{"compound": "Ti5Si3", "space_group": "P63/mcm", "system": "S migration by the interstitial mechanism", "method": "PBEsol on rescaled r²SCAN geometries", "remark": "not checked against measurements; a lower path may have been missed", "Em along [001] (no ZPE) [eV]": 3.38, "Em along [001] (incl. r2SCAN ZPE) [eV]": 3.36}
{"compound": "Ta4N5", "space_group": "I4/m, #87", "system": "B hopping between interstitial positions", "method": "RPBE on rescaled r²SCAN geometries", "remark": "not checked against measurements; one hop wasn't confirmed by a DFT saddle, so a barrier may be higher; a lower path may have been missed", "Em along [001] (no ZPE) [eV]": 2.09, "Em along [001] (incl. r2SCAN ZPE) [eV]": 2.08}
{"compound": "V2N", "space_group": "P-31m, #162", "system": "C hopping between interstitial positions, C kicks out N and takes its lattice site en route", "method": "PBEsol on rescaled r²SCAN geometries", "remark": "not checked against measurements; the lowest interstitial has a host atom off its site, which may take a high barrier to reach; in the undisturbed crystal it would dissolve less, bind to vacancies more strongly and perhaps move faster", "Em along [001] (no ZPE) [eV]": 2.79, "Em along [001] (incl. r2SCAN ZPE) [eV]": 2.78}
{"compound": "TaN", "space_group": "P-62m", "system": "S migration by the interstitial mechanism, at rest S takes a site of N and pushes that atom out", "method": "RPBE on rescaled r²SCAN geometries", "remark": "not checked against measurements; the small cell strains the interstitial, raising its energy; the small cell strains the saddle, raising its energy; a lower path may have been missed", "Em along [001] (no ZPE) [eV]": 4.23, "Em along [001] (incl. r2SCAN ZPE) [eV]": 4.20}